Relaxed structures from a DFT study of an ordered monolayer of the alcohol C10H5F17O (R-OH → RO* + H*, R = 1H,1H,2H,2H-perfluorodecyl, H* on a surface anion) on bare rutile TiO2(110)

They can include metastable forms, forms that only their symmetry keeps from distorting, and reference structures, such as a clean host or a free molecule. Many lattices were held, and may come from another functional. Learned potentials proposed many of the starting structures, and made any amorphous part.

A slab (20 C, 34 F, 16 H, 41 O and 18 Ti atoms), relaxed in rev-vdW-DF2 with the first 27 atoms held:
129
Lattice="7.142 5.2301 0 -3.8299 5.23 0 0 0 42" pbc="T T F"
H -3.136 5.734 1
H -0.756 7.477 1
H 1.625 9.221 1
H -0.01 4.998 1.433
H 2.371 6.741 1.433
O -1.346 6.812 1.391
H 4.751 8.485 1.433
O 1.035 8.555 1.391
O 3.415 10.299 1.391
O -1.915 2.615 2.001
O 0.466 4.358 2.001
O 2.846 6.102 2.001
Ti 0 0 3.27
Ti 2.381 1.743 3.27
O 0.441 1.895 3.27
Ti -0.725 3.487 3.27
Ti 4.761 3.487 3.27
O 2.821 3.639 3.27
O -1.89 5.078 3.27
Ti 1.656 5.23 3.27
O 5.202 5.382 3.27
O 0.491 6.821 3.27
Ti 4.037 6.973 3.27
O 2.871 8.565 3.27
O -1.915 2.615 4.538
O 0.466 4.358 4.538
O 2.846 6.102 4.538
O -1.407 6.959 5.294
O 0.976 8.708 5.324
O 3.314 10.418 5.311
Ti -2.63 6.071 6.402
O 0.056 2.446 6.521
O 2.423 4.187 6.538
Ti -0.181 7.868 6.534
Ti 0.484 4.338 6.61
O -1.456 4.503 6.576
O 4.806 5.925 6.557
Ti 2.869 6.081 6.604
O 0.919 6.237 6.578
O 3.307 7.984 6.603
Ti -1.884 2.59 6.681
Ti 2.118 9.544 6.652
O 2.371 1.745 7.825
O 0.037 0.027 7.878
O 0.927 8.697 7.884
O -1.834 2.555 8.557
O 0.5 4.296 8.562
O 2.88 6.041 8.552
Ti -1.429 6.957 9.601
Ti -3.791 5.183 9.735
O 2.926 8.545 9.82
Ti -0.614 3.498 9.917
O -1.847 5.085 9.937
O 0.465 6.774 9.923
Ti 4.015 6.852 9.871
O 0.49 1.844 10.038
O 2.85 3.558 10.003
Ti 1.692 5.177 10.031
O 5.271 5.354 9.965
Ti 0.987 8.64 10.051
O 0.48 4.327 11.127
O 2.88 6.097 11.101
O 5.177 7.895 11.19
H 4.634 8.568 11.668
O 1.119 8.574 11.904
O 3.408 10.094 12.005
H -0.232 7.063 12.307
H 2.558 9.67 12.316
H 1.423 1.129 12.387
C 0.364 7.829 12.841
H -0.903 1.94 12.929
C -3.107 5.749 12.974
H 2.029 6.508 13.277
H 3.503 3.282 13.366
C -0.239 1.471 13.676
H -2.516 5.142 13.674
C 1.304 7.128 13.83
H 0.352 2.275 14.147
F -0.009 5.155 14.093
F 5.131 5.182 14.188
H 1.853 7.875 14.419
C 5.997 6.118 14.743
C 0.524 6.24 14.773
F -0.554 6.931 15.309
F 5.209 7.127 15.253
F 3.427 9.462 15.413
F 2.252 4.758 15.451
C 6.747 5.41 15.92
C 1.371 5.681 15.961
F 0.654 0.977 16.285
F 2.095 6.715 16.49
F -0.312 4.104 16.587
F 4.944 4.169 16.827
C 0.557 5.017 17.124
C 5.922 5.049 17.201
F 1.879 3.108 17.62
F -0.167 5.988 17.75
F 5.334 6.175 17.697
F 3.761 8.665 17.865
C 1.453 4.272 18.185
C 2.974 9.667 18.358
F 2.542 5.043 18.482
F -3.365 5.443 18.811
F 1.311 8.126 19.128
F -0.44 3.279 19.239
C 0.709 3.961 19.533
C 2.17 9.089 19.576
F 2.099 2.04 19.97
F 5.276 4.872 20.133
F 0.386 5.144 20.132
F 3.535 7.235 20.206
C 1.552 3.133 20.571
C 3.085 8.434 20.682
F 4.162 9.234 20.931
F 2.563 3.936 21.019
F -0.164 1.687 21.394
C 0.724 2.637 21.808
F 1.168 7.545 21.803
C 2.35 8.187 22.042
F 0.033 3.683 22.348
F -1.478 6.227 22.483
F 3.326 6.064 22.633
F 2.094 9.389 22.634
C 1.582 2.003 22.953
C 3.149 7.325 23.076
F 4.357 7.878 23.329
F 2.372 2.927 23.54
F 0.739 1.502 23.887
F 2.442 7.281 24.229

A slab (20 C, 34 F, 16 H, 41 O and 18 Ti atoms), relaxed in rev-vdW-DF2 with the first 27 atoms held:
129
Lattice="7.142 5.2301 0 -3.8299 5.23 0 0 0 42" pbc="T T F"
H -3.136 5.734 1
H -0.756 7.477 1
H 1.625 9.221 1
H -0.01 4.998 1.433
H 2.371 6.741 1.433
O -1.346 6.812 1.391
H 4.751 8.485 1.433
O 1.035 8.555 1.391
O 3.415 10.299 1.391
O -1.915 2.615 2.001
O 0.466 4.358 2.001
O 2.846 6.102 2.001
Ti 0 0 3.27
Ti 2.381 1.743 3.27
O 0.441 1.895 3.27
Ti -0.725 3.487 3.27
Ti 4.761 3.487 3.27
O 2.821 3.639 3.27
O -1.89 5.078 3.27
Ti 1.656 5.23 3.27
O 5.202 5.382 3.27
O 0.491 6.821 3.27
Ti 4.037 6.973 3.27
O 2.871 8.565 3.27
O -1.915 2.615 4.538
O 0.466 4.358 4.538
O 2.846 6.102 4.538
O -3.815 5.221 5.324
O -1.452 6.951 5.296
O 0.972 8.726 5.295
Ti -0.238 7.842 6.371
O 2.429 4.196 6.549
O 0.041 2.455 6.568
O -1.459 4.509 6.574
O 4.795 5.939 6.574
Ti -2.672 6.055 6.591
Ti 2.856 6.1 6.595
O 0.915 6.253 6.551
O 3.296 7.991 6.57
Ti 2.198 9.626 6.609
Ti -1.899 2.609 6.652
Ti 0.482 4.35 6.663
O -1.415 6.98 7.837
O 0.931 8.685 7.838
O -3.813 5.229 7.881
O -1.904 2.628 8.575
O 0.493 4.353 8.57
O 2.836 6.103 8.557
Ti -1.443 6.961 9.626
Ti 0.946 8.708 9.629
Ti 1.722 5.246 9.87
O 5.175 5.334 9.941
O 0.496 1.903 9.976
Ti -0.783 3.448 9.961
O 2.85 3.603 9.979
O -1.859 5.118 9.984
O 0.472 6.841 10.003
Ti 4.032 6.96 10.027
O 2.826 8.562 10.004
Ti 7.136 5.232 10.203
O -1.905 2.614 11.123
O 2.834 6.075 11.123
O 0.486 4.36 11.18
O -0.036 0.12 11.987
H 0.404 4.844 12.054
H 0.591 1.978 12.621
H 1.899 6.066 12.618
C 0.22 1.024 13.042
O 1.138 5.922 13.237
H 5.256 6.755 13.157
H -0.1 7.616 13.178
H -2.827 5.816 13.687
H 1.582 7.9 13.722
C 6.073 6.487 13.844
C 0.736 7.193 13.769
F -0.646 3.584 14.154
H 5.799 5.578 14.397
C -0.875 2.391 14.821
F 4.107 8.607 15.123
C 0.31 6.97 15.22
F 2.834 3.729 15.261
H -0.584 6.328 15.261
F 0.249 2.153 15.591
H 1.12 6.456 15.76
C 5.056 7.867 15.79
C 3.833 3.041 15.923
F 4.954 3.864 15.917
F 4.494 6.663 16.112
F -0.908 4.44 16.802
C -1.697 3.365 17.119
F 2.252 2.127 17.445
C 3.414 2.853 17.416
F -3.396 5.014 17.384
F 2.349 4.984 17.552
F -0.969 2.492 17.869
F 0.567 7.347 18.023
F 3.248 8.166 17.978
C 4.229 9.114 17.976
C 3.186 4.159 18.249
F 4.388 4.789 18.422
F -1.413 5.005 19.433
F 1.234 3.605 19.511
C -2.508 4.188 19.466
F -0.254 0.748 19.747
C 2.556 3.912 19.668
F 2.452 6.291 19.911
F -2.176 3.007 20.062
F 3.19 2.859 20.258
C 3.534 10.089 20.361
F 2.514 9.193 20.507
C 2.672 5.151 20.626
F 3.937 5.183 21.136
F 0.439 5.518 21.359
F -2.235 6.332 21.631
C 1.66 5.124 21.822
C -3.091 5.283 21.783
F -1.091 1.533 22.278
F 1.558 3.852 22.305
F -2.423 4.246 22.367
F 2.657 7.198 22.511
C -0.362 0.519 22.793
C 2.073 6.068 23.006
F 5.955 4.735 23.129
F 0.101 7.42 23.264
F 2.973 5.417 23.795
F 0.256 0.958 23.915
C 0.874 6.518 23.904
F 0.115 5.45 24.25
F 1.357 7.091 25.029

A slab (20 C, 34 F, 16 H, 41 O and 18 Ti atoms), relaxed in rev-vdW-DF2 with the first 27 atoms held:
129
Lattice="7.142 5.2301 0 -3.8299 5.23 0 0 0 42" pbc="T T F"
H -3.136 5.734 1
H -0.756 7.477 1
H 1.625 9.221 1
H -0.01 4.998 1.433
H 2.371 6.741 1.433
O -1.346 6.812 1.391
H 4.751 8.485 1.433
O 1.035 8.555 1.391
O 3.415 10.299 1.391
O -1.915 2.615 2.001
O 0.466 4.358 2.001
O 2.846 6.102 2.001
Ti 0 0 3.27
Ti 2.381 1.743 3.27
O 0.441 1.895 3.27
Ti -0.725 3.487 3.27
Ti 4.761 3.487 3.27
O 2.821 3.639 3.27
O -1.89 5.078 3.27
Ti 1.656 5.23 3.27
O 5.202 5.382 3.27
O 0.491 6.821 3.27
Ti 4.037 6.973 3.27
O 2.871 8.565 3.27
O -1.915 2.615 4.538
O 0.466 4.358 4.538
O 2.846 6.102 4.538
O -1.437 6.972 5.297
O 0.97 8.735 5.316
O 3.304 10.441 5.324
Ti -0.216 7.864 6.43
O -1.461 4.518 6.546
Ti -2.668 6.075 6.497
O 0.915 6.253 6.542
O 0.049 2.464 6.563
O 2.418 4.194 6.566
Ti 0.47 4.362 6.62
O 4.793 5.936 6.589
Ti 2.854 6.096 6.606
O 3.287 7.993 6.575
Ti -1.906 2.617 6.681
Ti 2.164 9.606 6.659
O -1.411 6.951 7.826
O -3.794 5.251 7.881
O 0.928 8.676 7.891
O -1.91 2.657 8.552
O 0.447 4.388 8.569
O 2.815 6.102 8.555
Ti -1.441 6.96 9.601
O 5.188 5.376 9.819
Ti 0.928 8.709 9.781
O 0.5 1.935 9.894
Ti -0.673 3.571 9.921
Ti 3.933 6.96 9.866
O 2.894 8.602 9.901
Ti -0.042 0.064 9.953
O 2.82 3.593 9.952
O -1.907 5.111 10.022
Ti 1.661 5.219 10.048
O 0.455 6.835 10.014
O 0.465 4.336 11.138
O 2.878 6.11 11.108
O 5.273 7.756 11.175
H 5.728 7.019 11.659
O 4.929 3.652 11.903
O 6.871 5.465 11.878
H 5.62 4.328 12.186
H -2.223 6.26 12.282
H -0.387 7.639 12.517
C 0.736 0.603 12.817
C 0.38 8.277 12.982
H -0.233 2.503 13.244
H 1.876 6.718 13.217
H -2.725 4.931 13.332
H 3.708 3.83 13.57
C 0.242 1.673 13.795
C 1.327 7.437 13.847
H 1.106 2.11 14.322
F -0.227 5.693 14.297
F 5.368 5.681 14.319
H 2.055 8.091 14.351
C -0.755 1.234 14.855
C 0.541 6.681 14.896
F -1.359 2.35 15.388
F 2.142 5 15.397
F -0.347 7.535 15.53
F 3.627 9.677 15.483
C -0.104 0.415 16.018
C 1.424 6.006 15.997
F 1 1.105 16.436
F 2.308 6.944 16.458
F -0.317 4.566 16.753
F 5.179 4.446 16.882
C 0.643 5.418 17.224
C 6.157 5.317 17.274
F 1.913 3.458 17.651
F 5.565 6.454 17.74
F 0.033 6.45 17.874
F 3.961 8.928 17.984
C 1.532 4.621 18.251
C 3.171 9.938 18.458
F 2.648 5.35 18.551
F 0.656 0.479 18.931
F 1.496 8.401 19.199
F -0.337 3.58 19.302
C 0.797 4.284 19.6
C 2.339 9.37 19.659
F 2.233 2.393 20.011
F 5.426 5.155 20.19
F 0.447 5.452 20.214
F 3.696 7.528 20.339
C 1.658 3.462 20.629
C 3.23 8.73 20.793
F -2.844 4.306 21.063
F 2.65 4.28 21.092
F -0.037 1.976 21.429
C 0.839 2.931 21.857
F 1.274 7.873 21.873
C 2.463 8.494 22.136
F 0.134 3.958 22.415
F -1.351 6.524 22.509
F 6.047 4.47 22.724
F 3.36 6.344 22.751
C 1.701 2.287 22.994
C 3.23 7.616 23.18
F 4.458 8.126 23.425
F 2.485 3.209 23.594
F 0.863 1.766 23.92
F 2.522 7.61 24.333

A slab (10 C, 17 F, 9 H, 27 O and 12 Ti atoms), relaxed in rev-vdW-DF2 with the first 18 atoms held:
75
Lattice="-6.2106 3.4867 0 -4.7614 -3.4867 0 0 0 42" pbc="T T F"
H -10.278 0.504 1
H -7.898 2.247 1
H -7.152 -0.232 1.433
H -4.771 1.511 1.433
O -8.488 1.582 1.391
O -6.107 3.325 1.391
O -6.676 -0.872 2.001
O -4.296 0.872 2.001
Ti -2.381 -1.743 3.27
O -4.321 -1.591 3.27
O -9.032 -0.152 3.27
Ti -5.486 0 3.27
Ti 0 0 3.27
O -1.94 0.152 3.27
O -6.651 1.591 3.27
Ti -3.105 1.743 3.27
O -6.676 -0.872 4.538
O -4.296 0.872 4.538
O -8.563 1.736 5.302
O -6.189 3.47 5.3
Ti -6.64 -0.891 6.54
Ti -7.347 2.626 6.459
O -4.727 -1.038 6.557
O -8.598 -0.731 6.578
O -2.334 0.714 6.562
Ti -9.653 0.94 6.627
O -6.22 1.011 6.58
Ti -4.279 0.879 6.691
O -10.962 0 7.837
O -8.588 1.729 7.889
O -6.655 -0.888 8.571
O -4.274 0.856 8.586
Ti -6.198 3.47 9.62
Ti -7.8 -1.692 9.909
Ti -5.523 -0.045 9.925
O -4.335 -1.639 9.971
O -9.066 -0.182 9.955
O -1.886 0.144 10.003
O -6.601 1.618 9.953
Ti -8.575 1.748 10.126
O -6.677 -0.86 11.105
O -4.26 0.847 11.21
O -8.659 1.632 11.939
H -3.855 0.418 11.991
H -9.51 -0.19 12.419
H -5.012 -1.725 12.644
C -9.273 0.785 12.89
C -4.36 -2.101 13.452
H -8.553 0.588 13.704
F -3.334 0.027 13.869
H -4.918 -2.89 13.98
F -5.929 0.451 14.006
C -4.098 -0.992 14.446
C -5.393 -0.319 15.008
F -6.292 -1.306 15.311
F -3.362 -1.465 15.51
F -6.654 2.337 15.71
F -4.119 1.393 16.072
C -5.178 0.558 16.292
C -6.413 1.432 16.71
F -7.492 0.608 16.834
F -4.88 -0.282 17.326
F -1.657 0.392 17.497
F -9.95 -0.374 17.859
C -6.219 2.238 18.049
C -1.273 -0.439 18.51
F -2.281 -1.322 18.769
F -5.891 1.371 19.051
F -7.477 -1.377 19.295
F -4.824 -2.148 19.571
C -1.057 0.434 19.795
C -2.315 1.247 20.256
F -3.341 0.428 20.567
F -0.695 -0.376 20.832
F -6.739 -1.529 21.356

A slab (10 C, 17 F, 9 H, 27 O and 12 Ti atoms), relaxed in rev-vdW-DF2 with the first 18 atoms held:
75
Lattice="-6.2106 3.4867 0 -4.7614 -3.4867 0 0 0 42" pbc="T T F"
H -10.278 0.504 1
H -7.898 2.247 1
H -7.152 -0.232 1.433
H -4.771 1.511 1.433
O -8.488 1.582 1.391
O -6.107 3.325 1.391
O -6.676 -0.872 2.001
O -4.296 0.872 2.001
Ti -2.381 -1.743 3.27
O -4.321 -1.591 3.27
O -9.032 -0.152 3.27
Ti -5.486 0 3.27
Ti 0 0 3.27
O -1.94 0.152 3.27
O -6.651 1.591 3.27
Ti -3.105 1.743 3.27
O -6.676 -0.872 4.538
O -4.296 0.872 4.538
O -8.552 1.722 5.305
O -6.181 3.458 5.304
O -4.712 -1.04 6.54
O -2.337 0.698 6.542
Ti -4.275 0.869 6.542
Ti -7.34 2.614 6.464
O -8.6 -0.744 6.593
Ti -9.651 0.933 6.627
O -6.208 1.01 6.601
Ti -6.637 -0.91 6.687
O -4.764 -3.47 7.845
O -8.591 1.726 7.896
O -6.618 -0.948 8.579
O -4.234 0.808 8.566
Ti -6.191 3.457 9.627
O -9.048 -0.216 9.919
Ti -5.385 -0.021 9.865
O -6.596 1.582 9.912
O -4.31 -1.672 10.029
Ti -3.123 1.64 9.967
O -1.859 0.121 10.054
Ti -8.527 1.67 10.125
O -4.282 0.822 11.093
O -6.695 -0.819 11.212
H -7.111 -0.133 11.784
O -8.481 1.428 11.944
H -4.782 -1.425 12.471
H -9.662 -0.188 12.465
C -9.296 0.765 12.903
C -4.294 -1.891 13.339
H -5.03 -2.565 13.805
F -3.054 0.099 13.848
H -8.67 0.503 13.775
F -5.687 0.72 13.794
C -3.953 -0.818 14.35
C -5.221 -0.042 14.842
F -6.183 -0.968 15.145
F -3.357 -1.393 15.462
F -6.564 2.597 15.476
F -4.008 1.761 15.818
C -5.024 0.887 16.09
C -6.296 1.718 16.492
F -7.346 0.861 16.629
F -4.672 0.107 17.152
F -1.556 0.701 17.216
F -9.867 -0.076 17.671
C -6.144 2.539 17.827
C -1.214 -0.136 18.24
F -2.232 -1.018 18.456
F -5.858 1.675 18.844
F -7.465 -1.098 18.984
F -4.809 -1.845 19.344
C -5.806 -2.755 19.535
C -7.081 -1.952 19.959
F -3.345 0.706 20.247
F -0.712 -0.079 20.582
F -6.78 -1.234 21.065

A slab (10 C, 17 F, 9 H, 27 O and 12 Ti atoms), relaxed in rev-vdW-DF2 with the first 18 atoms held:
75
Lattice="-6.2106 3.4867 0 -4.7614 -3.4867 0 0 0 42" pbc="T T F"
H -10.278 0.504 1
H -7.898 2.247 1
H -7.152 -0.232 1.433
H -4.771 1.511 1.433
O -8.488 1.582 1.391
O -6.107 3.325 1.391
O -6.676 -0.872 2.001
O -4.296 0.872 2.001
Ti -2.381 -1.743 3.27
O -4.321 -1.591 3.27
O -9.032 -0.152 3.27
Ti -5.486 0 3.27
Ti 0 0 3.27
O -1.94 0.152 3.27
O -6.651 1.591 3.27
Ti -3.105 1.743 3.27
O -6.676 -0.872 4.538
O -4.296 0.872 4.538
O -10.951 -0.002 5.304
O -8.58 1.736 5.305
Ti -6.656 -0.894 6.541
Ti -9.794 0.845 6.461
O -4.728 -1.034 6.579
O -8.598 -0.723 6.566
O -2.335 0.719 6.572
O -6.222 1.014 6.565
Ti -7.489 2.531 6.63
Ti -4.295 0.881 6.692
O -6.183 3.47 7.841
O -8.557 1.745 7.897
O -6.683 -0.859 8.571
O -4.295 0.897 8.583
Ti -10.953 0.011 9.623
O -4.326 -1.615 9.929
Ti -5.545 -0.01 9.884
Ti -7.799 -1.682 9.954
O -9.073 -0.167 10.03
O -1.879 0.178 9.953
O -6.609 1.636 9.987
Ti -2.388 -1.72 10.128
O -6.658 -0.847 11.103
O -4.242 0.798 11.217
H -3.841 0.137 11.821
O -2.402 -1.545 11.936
H -5.869 2.285 12.382
H -1.701 0.173 12.844
C -1.744 -0.921 13.025
H -6.578 0.904 13.238
C -6.538 2.004 13.209
F -8.435 -0.82 13.807
H -2.346 -1.101 13.932
F -4.491 -3.078 14.527
F -4.399 0.692 14.513
C -5.94 2.507 14.502
C -4.465 2.045 14.741
F -6.369 -0.961 15.519
F -6.703 2.083 15.569
C -8.659 -1.142 16.173
F -2.347 0.542 16.19
C -7.177 -1.601 16.415
F -8.738 0.208 16.376
F -4.68 1.708 17.088
F -4.345 -1.176 17.268
F -5.121 -3.145 17.943
C -6.651 -1.312 17.87
C -5.185 -1.798 18.147
F -6.707 0.034 18.086
F -7.472 -1.942 18.76
F -2.331 -1.422 19.055
C -4.676 -1.511 19.603
F -4.71 -0.168 19.84
F -9.336 0.145 19.779
C -3.218 -1.998 19.894
F -5.491 -2.14 20.5
F -2.899 -1.652 21.162

A slab (20 C, 34 F, 20 H, 67 O and 30 Ti atoms), relaxed in rev-vdW-DF2 with the first 45 atoms held:
171
Lattice="11.9034 8.7167 0 -3.8299 5.23 0 0 0 42" pbc="T T F"
H -3.136 5.734 1
H -0.756 7.477 1
H 1.625 9.221 1
H 4.006 10.964 1
H 6.386 12.707 1
H -0.01 4.998 1.433
H 2.371 6.741 1.433
O -1.346 6.812 1.391
H 4.751 8.485 1.433
O 1.035 8.555 1.391
H 7.132 10.228 1.433
O 3.415 10.299 1.391
O 5.796 12.042 1.391
H 9.513 11.971 1.433
O 8.177 13.785 1.391
O -1.915 2.615 2.001
O 0.466 4.358 2.001
O 2.846 6.102 2.001
O 5.227 7.845 2.001
O 7.608 9.588 2.001
Ti 0 0 3.27
Ti 2.381 1.743 3.27
O 0.441 1.895 3.27
Ti -0.725 3.487 3.27
Ti 4.761 3.487 3.27
O 2.821 3.639 3.27
O -1.89 5.078 3.27
Ti 1.656 5.23 3.27
Ti 7.142 5.23 3.27
O 5.202 5.382 3.27
O 0.491 6.821 3.27
Ti 4.037 6.973 3.27
Ti 9.523 6.973 3.27
O 7.583 7.125 3.27
O 2.871 8.565 3.27
Ti 6.417 8.717 3.27
O 9.964 8.869 3.27
O 5.252 10.308 3.27
Ti 8.798 10.46 3.27
O 7.633 12.052 3.27
O -1.915 2.615 4.538
O 0.466 4.358 4.538
O 2.846 6.102 4.538
O 5.227 7.845 4.538
O 7.608 9.588 4.538
O -3.807 5.219 5.305
O -1.421 6.973 5.314
O 0.927 8.696 5.299
O 3.352 10.466 5.294
O 5.709 12.186 5.308
Ti 2.14 9.587 6.359
Ti -2.577 6.118 6.527
O 9.565 9.424 6.534
Ti 6.896 13.043 6.501
O 0.037 2.452 6.552
Ti -1.886 2.599 6.583
O 2.419 4.199 6.584
Ti 0.484 4.361 6.64
O -1.471 4.495 6.562
O 4.807 5.942 6.563
O 0.919 6.249 6.577
O 7.181 7.683 6.562
Ti -0.306 7.797 6.641
Ti 5.232 7.836 6.634
O 3.301 7.999 6.56
Ti 7.625 9.565 6.587
O 5.688 9.737 6.573
Ti 4.6 11.375 6.637
O 8.064 11.475 6.562
Ti 2.861 6.103 6.676
O -3.825 5.232 7.84
O 0.97 8.722 7.849
O 3.318 10.443 7.841
O -1.444 6.951 7.871
O 5.716 12.21 7.875
O 0.45 4.355 8.567
O 2.86 6.119 8.573
O 5.238 7.853 8.566
O 7.655 9.565 8.561
O 10.005 11.29 8.554
Ti 4.754 3.5 9.645
Ti -3.816 5.232 9.625
Ti 3.319 10.457 9.63
Ti 8.825 10.437 9.731
O 2.853 3.63 9.916
O 5.241 5.379 9.927
O 7.693 12.068 9.938
O 0.426 1.854 9.962
Ti -0.606 3.538 9.962
O -1.936 5.05 9.999
Ti 1.696 5.252 10.006
O 0.523 6.87 9.967
Ti 4.013 6.961 10.038
O 7.597 7.095 9.98
O 2.859 8.609 10.004
Ti 6.337 8.62 9.953
O 9.999 8.852 10
O 5.231 10.294 9.955
Ti 5.725 12.167 10.13
Ti -1.428 6.959 10.194
O 0.482 4.362 11.135
O 2.859 6.079 11.145
O 5.24 7.838 11.139
O 7.591 9.635 11.171
O 10.005 11.294 11.186
H 7.174 10.244 11.815
H 9.552 11.853 11.844
O 2.414 1.797 11.976
O 5.783 12.139 11.969
F 4.566 3.952 12.139
H 9.675 8.875 12.604
C 9.387 7.874 12.974
F 3.01 7.897 13.142
F 8.265 13.645 13.146
H 2.135 3.393 13.228
H 8.308 7.907 13.216
F 2.865 10.119 13.165
C 2.531 2.36 13.253
H 0.708 6.737 13.265
C 4.701 3.633 13.491
F 8.196 11.457 13.532
C 2.411 8.961 13.747
C 0.163 7.559 13.759
H 1.902 1.776 13.946
F -1.22 4.363 14.108
C 7.822 12.696 14.052
F 4.109 4.67 14.185
C 10.153 7.544 14.257
F 5.093 9.495 14.531
H 5.995 11.815 14.685
H 0.183 7.381 14.842
H 9.941 8.336 14.996
F 4.677 7.414 15.184
C 2.865 8.975 15.24
F -1.561 2.524 15.3
C -1.725 3.88 15.283
F 1.228 4.717 15.403
C 4.405 8.725 15.429
C 8.633 12.89 15.368
F 6.38 4.949 15.801
F -3.476 5.461 15.785
F 2.188 7.991 15.914
F 7.142 8.601 16.135
F -0.985 5.881 16.341
F 8.105 12.051 16.313
F 0.765 2.8 16.426
C 0.627 4.153 16.495
C -0.9 4.522 16.46
F 3.377 5.592 16.896
C 4.921 9.083 16.872
F 5.036 10.442 16.97
F 3.292 3.38 17.073
C 6.309 8.434 17.211
F 6.122 7.102 17.427
F -1.47 4.142 17.642
C 2.941 4.562 17.668
C 1.378 4.644 17.788
F 4.01 8.653 17.793
F 9.162 8.084 17.941
F 1.042 5.941 18.049
F 7.426 10.298 18.212
C 7.015 9.027 18.475
F 0.976 3.867 18.836
F 5.032 4.718 18.772
C 3.708 4.636 19.029
C 8.272 8.225 18.954
F 7.936 7.003 19.416
F 6.123 9.053 19.509
F 3.328 5.733 19.723
F 3.484 3.537 19.778
F 8.864 8.915 19.954

A slab (20 C, 34 F, 20 H, 67 O and 30 Ti atoms), relaxed in rev-vdW-DF2 with the first 45 atoms held:
171
Lattice="11.9034 8.7167 0 -3.8299 5.23 0 0 0 42" pbc="T T F"
H -3.136 5.734 1
H -0.756 7.477 1
H 1.625 9.221 1
H 4.006 10.964 1
H 6.386 12.707 1
H -0.01 4.998 1.433
H 2.371 6.741 1.433
O -1.346 6.812 1.391
H 4.751 8.485 1.433
O 1.035 8.555 1.391
H 7.132 10.228 1.433
O 3.415 10.299 1.391
O 5.796 12.042 1.391
H 9.513 11.971 1.433
O 8.177 13.785 1.391
O -1.915 2.615 2.001
O 0.466 4.358 2.001
O 2.846 6.102 2.001
O 5.227 7.845 2.001
O 7.608 9.588 2.001
Ti 0 0 3.27
Ti 2.381 1.743 3.27
O 0.441 1.895 3.27
Ti -0.725 3.487 3.27
Ti 4.761 3.487 3.27
O 2.821 3.639 3.27
O -1.89 5.078 3.27
Ti 1.656 5.23 3.27
Ti 7.142 5.23 3.27
O 5.202 5.382 3.27
O 0.491 6.821 3.27
Ti 4.037 6.973 3.27
Ti 9.523 6.973 3.27
O 7.583 7.125 3.27
O 2.871 8.565 3.27
Ti 6.417 8.717 3.27
O 9.964 8.869 3.27
O 5.252 10.308 3.27
Ti 8.798 10.46 3.27
O 7.633 12.052 3.27
O -1.915 2.615 4.538
O 0.466 4.358 4.538
O 2.846 6.102 4.538
O 5.227 7.845 4.538
O 7.608 9.588 4.538
O -3.806 5.215 5.308
O -1.42 6.965 5.31
O 0.935 8.688 5.292
O 3.364 10.461 5.293
O 5.714 12.179 5.311
Ti 2.15 9.58 6.35
O 0.039 2.447 6.55
O 4.808 5.934 6.544
Ti -2.578 6.119 6.539
O 9.571 9.421 6.535
Ti 6.899 13.046 6.499
Ti -1.889 2.601 6.586
O 2.424 4.196 6.575
Ti 0.487 4.356 6.636
O -1.466 4.493 6.563
O 0.924 6.246 6.582
O 7.187 7.678 6.551
Ti -0.304 7.791 6.621
Ti 5.239 7.821 6.635
O 3.309 7.997 6.569
Ti 7.626 9.559 6.593
O 5.688 9.727 6.593
Ti 4.604 11.368 6.639
O 8.064 11.468 6.567
Ti 2.867 6.095 6.679
O -3.81 5.22 7.844
O 7.127 5.224 7.843
O 0.976 8.723 7.825
O -1.441 6.959 7.865
O 5.713 12.206 7.878
O 0.461 4.344 8.562
O 2.881 6.104 8.578
O 5.262 7.797 8.572
O 7.668 9.539 8.563
O 10.009 11.291 8.553
Ti -3.799 5.208 9.634
Ti 0.95 8.694 9.612
Ti 3.332 10.441 9.634
Ti 8.85 10.406 9.735
O 2.89 3.644 9.919
Ti 6.353 8.598 9.948
O 5.235 10.259 9.9
O 7.701 12.044 9.908
O 0.424 1.841 9.95
Ti -0.601 3.532 9.959
O -1.915 5.057 10.026
Ti 1.704 5.248 10.003
O 5.245 5.326 10.018
O 0.521 6.854 9.959
O 7.61 7.071 9.997
O 2.877 8.581 9.98
O 10.018 8.842 9.98
Ti 4.034 6.934 10.059
Ti 5.748 12.139 10.102
Ti 2.388 1.751 10.19
O 0.499 4.348 11.122
O 5.25 7.834 11.144
O 2.852 6.082 11.166
O 7.605 9.625 11.181
O 10.015 11.275 11.186
H 7.162 10.254 11.791
H 9.558 11.872 11.81
O 5.802 12.066 11.914
O 2.406 1.971 11.966
H 4.642 3.801 12.123
H 0.996 7.315 12.639
F 8.508 13.311 12.552
H 2.325 3.857 12.792
C 0.532 8.284 12.888
C 2.834 2.892 12.955
H 8.242 7.931 12.977
H 10.282 9.315 12.971
C 9.208 7.417 13.128
F 3.155 9.375 13.09
C 10.23 8.438 13.64
C 7.801 13.085 13.745
H 2.532 2.496 13.937
F 7.786 11.716 13.922
H 5.237 11.842 13.868
F -1.064 5.185 13.97
F 3.033 7.363 14.041
C 2.693 8.681 14.184
C 1.137 8.777 14.185
F 4.627 4.863 14.431
F 5.509 8.791 14.354
H 9.906 8.79 14.633
F 0.549 1.114 14.725
F -1.624 3.197 14.755
C -3.247 4.985 14.888
C -1.733 4.545 14.968
F 0.669 8.028 15.246
F 1.098 5.267 15.383
F 7.284 5.379 15.373
C 3.429 9.241 15.45
C 4.907 8.724 15.581
F 4.883 7.426 15.998
F 7.608 8.13 15.965
F 6.151 10.72 16.002
F 8.032 13.394 16.068
F 0.736 3.322 16.381
C 0.487 4.665 16.441
C -1.071 4.87 16.358
F 2.752 8.885 16.577
C 5.779 9.545 16.596
F 8.834 10.314 16.565
F -1.353 6.172 16.669
F 3.302 4.839 16.874
C 7.078 8.784 17.046
F -1.64 4.055 17.293
C 8.191 9.727 17.617
F 1.135 6.602 17.679
F 5.041 9.828 17.706
C 1.12 5.241 17.764
F 9.684 7.868 17.856
C 2.582 4.744 18.027
F 6.746 7.865 17.996
F 2.542 3.439 18.424
F 7.624 10.699 18.389
C 9.268 8.994 18.482
F 3.61 6.808 18.732
F 10.327 9.814 18.654
F 0.347 4.878 18.831
C 3.361 5.541 19.125
F 4.543 4.92 19.344
F 8.772 8.666 19.693
F 2.661 5.568 20.282
